Simulation summary

## WRu5Si4 [P4/mmm], neutral Ru-on-W antisite, 40-atom cell, from the pure elements
r2SCAN+D3(BJ) results
formation energy: 0.00 eV

## Sn2BaF5I [Pmma], neutral vacancy on the iodine sublattice, supercell size: 36 atoms, reference: pure elements
HSE06 hybrid DFT results
remark: doubtful: it includes the strain energy of another functional's geometry
formation energy: 3.12 eV

## In3Zn2La2 [P21/m], neutral vacancy on the lanthanum sublattice (12-fold site), supercell size: 28 atoms, reference: pure elements
r2SCAN meta-GGA results
formation energy: 3.70 eV

## SnHgK2Se4 [I-42m], neutral vacancy on the mercury sublattice, supercell size: 32 atoms, reference: pure elements
r2SCAN meta-GGA results
formation energy: 2.65 eV

## GaRhIrTi [I-4m2], neutral rhodium-on-titanium antisite, supercell size: 32 atoms, reference: pure elements
PET-MAD-S 1.6 (machine-learned potential) results
formation energy: 2.10 eV

## Hf3Co [Cmcm], neutral Hf vacancy (14-fold site), 24-atom cell, Co-rich
GGA-PBEsol results
formation energy: 2.59 eV

## YRuPO [P4/nmm], neutral O vacancy, 32-atom cell, from the pure elements
N12 results
remark: doubtful: it includes the strain energy of another functional's geometry
formation energy: 5.17 eV

## Al5Ti [Cmmm], neutral hydrogen interstitial defect, aluminum-rich, 36 atoms/cell
GGA-PBEsol results
formation energy: 0.30 eV

## Ta4Sr3O12 [Im-3], neutral boron interstitial defect, supercell size: 38 atoms, reference: pure elements
DFT-LDA results
remark: doubtful: it includes the strain energy of another functional's geometry
formation energy: 3.70 eV

## Al5NbTi4 [Cm], neutral vacancy on the titanium sublattice (next to 9 Al and 3 Ti), supercell size: 30 atoms, reference: pure elements
r2SCAN+D3(BJ)-ATM results
formation energy: 2.17 eV

## Ta2ThO7 [P-1], neutral vacancy on the thorium sublattice, supercell size: 40 atoms, reference: pure elements
r2SCAN meta-GGA results
formation energy: 18.14 eV

## Ti4As3 [I-43d], neutral arsenic interstitial, arsenic-rich, 28 atoms/cell
HSE06 hybrid DFT results
remark: doubtful: it includes the strain energy of another functional's geometry
formation energy: 4.25 eV

## molybdenum monoarsenide (MoAs) [P3m1], neutral arsenic interstitial, arsenic-rich, 36 atoms/cell
PET-OMAD-S (machine-learned potential) results
formation energy: 5.29 eV

## CoFe8 [I4/mmm], neutral vacancy on the iron sublattice (next to 2 Co and 6 Fe), iron-rich, 27 atoms/cell
MACE-MPA-0 (machine-learned potential) results
formation energy: 2.12 eV

## K2YSbTe4 [P2/m], neutral Y-on-Sb antisite, 32-atom cell, from the pure elements
BLYP results
remark: doubtful: it includes the strain energy of another functional's geometry
formation energy: -4.00 eV

## Ga4TeSe3 [Pmn21], neutral vacancy on the tellurium sublattice, supercell size: 32 atoms, reference: pure elements
rVV10 results
formation energy: 1.99 eV

## Tc2P3 [C2/m], neutral vacancy on the technetium sublattice (6-fold site), phosphorus-rich, 30 atoms/cell
r2SCAN+rVV10 results
remark: doubtful: it includes the strain energy of another functional's geometry
formation energy: 1.85 eV

## MoZrS2Te2 [P3m1], neutral vacancy on the zirconium sublattice, supercell size: 24 atoms, reference: pure elements
HSE06 hybrid DFT results
remark: doubtful: it includes the strain energy of another functional's geometry
formation energy: 4.37 eV

## Ta4Mo3Ir [Pmmm], neutral Ir vacancy, 32-atom cell, from the pure elements
r2SCAN meta-GGA results
formation energy: 3.56 eV

## Si [Ia-3], neutral Si vacancy, 32-atom cell, from the pure elements
MACE-MPA-0 (machine-learned potential) results
formation energy: 1.76 eV
observed: Si (Fd-3m): vacancy formation energy 4 eV (high-purity bulk, annealed in hydrogen)

## HfNb5C4 [P-1], neutral Nb interstitial, 30-atom cell, from the pure elements
HSE06 hybrid DFT results
remark: doubtful: it includes the strain energy of another functional's geometry
formation energy: 5.08 eV

## MoW4Ta3 [R3], neutral tungsten-on-tantalum antisite, supercell size: 32 atoms, reference: pure elements
GGA-PBEsol results
formation energy: 0.11 eV

## TiAg2MgSe4 [I-4], neutral titanium-on-magnesium antisite, supercell size: 32 atoms, reference: pure elements
MACE-MPA-0+D3(BJ) (machine-learned potential) results
formation energy: 0.73 eV

## Cd5Hg2ZnS8 [Cm], neutral Zn-on-Hg antisite (site 2 of 2), 48-atom cell, from the pure elements
r2SCAN meta-GGA results
formation energy: -1.43 eV

## ZrY2Mg6 [P6/mmm], neutral vacancy on the magnesium sublattice, supercell size: 27 atoms, reference: pure elements
PET-OMat-S (machine-learned potential) results
formation energy: 1.26 eV

## cobalt carbodiimide (CoCN2) [P63/mmc], neutral hydrogen interstitial defect, supercell size: 32 atoms, reference: pure elements
SevenNet-l3i5 (machine-learned potential) results
remark: doubtful: the cells may differ in a second way, such as a distortion that only some of them made, so their differences needn't come from the stated change
formation energy: 0.48 eV

## Zn5Hg2Se2Te5 [P1], neutral tellurium-on-selenium antisite (next to 4 Zn), supercell size: 28 atoms, reference: pure elements
r2SCAN+D4 results
formation energy: 0.44 eV

## Zn3Cd2MgO6 [Pm], neutral zinc-on-cadmium antisite (site 1 of 2), supercell size: 24 atoms, reference: pure elements
HSE06 hybrid DFT results
remark: doubtful: it includes the strain energy of another functional's geometry
formation energy: -1.22 eV

## GaZrSe [P4/nmm], neutral gallium-on-zirconium antisite, supercell size: 24 atoms, reference: pure elements
DFT-LDA results
remark: doubtful: it includes the strain energy of another functional's geometry
formation energy: 3.15 eV

## Sb6S4Te5, neutral Te-on-S antisite (site 1 of 4) in a sheet, 30-atom cell, from the pure elements
HSE06 hybrid DFT results
remark: doubtful: it includes the strain energy of another functional's geometry
formation energy: 0.06 eV

## Ga2ScLa [Fm-3m], neutral vacancy on the gallium sublattice, supercell size: 32 atoms, reference: pure elements
r2SCAN+D3(BJ)+SOC results
remark: doubtful: it includes the strain energy of another functional's geometry
formation energy: 1.53 eV

## AlBaSiF [P4/nmm], neutral vacancy on the fluorine sublattice, supercell size: 32 atoms, reference: pure elements
WC results
formation energy: 5.28 eV